[HSE06 ΔSCF on r2SCAN+rVV10 geometries] hydroxylated (-111) facet of m-HfO2 bearing 2.3 terminal and 2.3 bridging OH groups plus 2.3 adsorbed H2O per nm², O atom (bonded to Ru; accepting an H bond from O) of intact adsorbed RuO4, surface coverage 0.76 nm⁻² (remark: not checked against measurements; a bond of the surface opens; less sure, as electrons probably drifted into a level that the hole pulls down): ΔBE(O 1s) vs. O bonded to Ru in RuO4(g) = -3.74 eV
[PBEsol ΔSCF on r2SCAN geometries] hexagonal La2O3 (P-3m1), Zr on La's site next to a vacancy of O, charge +3, on the O site with 4 La at 2.37 to 2.45 Å, atom: O with 1 Zr at 2.17 Å and 4 La at 2.65 to 2.83 Å, 2.2 Å from the defect (remark: such values missed their lab check): O 1s binding energy shift with respect to the corresponding site in the pristine bulk = 0.62 eV, O 1s BE shift referenced to the mean over O sites in the pristine host = 0.36 eV
[PBEsol ΔSCF on r2SCAN geometries] monoclinic ZrO2 (P21/c), Cl on O's site, charge +3, on the O site with 3 Zr at 2.05 to 2.16 Å, atom: O with 1 Cl at 1.80 Å and 3 Zr at 2.21 to 2.39 Å, 1.8 Å from the defect (remark: such values missed their lab check; metastable, as the same atoms form a lower defect): O 1s binding energy shift with respect to the corresponding site in the pristine bulk = 1.94 eV, O 1s BE shift referenced to the mean over O sites in the pristine host = 1.71 eV
[r2SCAN ΔSCF on r2SCAN+rVV10 geometries] α-cristobalite SiO2(101) slab with single (Q3) silanols at a coverage of 4.9 nm⁻², O atom (in C9H24N3O3Zr; bonded to O and C; accepting 2 H bonds from O) of the adsorbed product of the step O-Zr(NEtMe)3* + O3 → O-Zr(NEtMe)2(NMeCHMe-OOOH)* (earlier: Zr(NEtMe)4 binds at O-H and loses NEtMe as HNEtMe), surface coverage 0.61 nm⁻² (remark: not checked against measurements; the product may have lower forms; less sure, as electrons probably drifted into a level that the hole pulls down): O 1s binding energy shift relative to O bonded to O in gas-phase O3 = -3.33 eV, final-state part of ΔBE(O 1s) vs. O bonded to O in O3(g) = -2.40 eV